compound	space group	theory	computed band gap [eV]
GeLi2MgSe4	No. 4	r2SCAN+rVV10	2.32